Calculated properties

1. cubic cobalt monoaluminide (#221), free-standing [111] nanowire (d = 0.64 nm), 14 atoms per repeat, as Al7Co7: GGA-PBEsol (remark: a lower magnetic state may have been missed) density of states at the Fermi level 0.700 states/(eV atom)
2. interstitial Al in amorphous Ga₂O₃, charge +3, Fermi level at mid-gap, mean over cells' lowest sites: HSE06 on r2SCAN geometries (remark: not checked against measurements; a learned potential made the glass) solution energy (against a free Al atom) -10.33 eV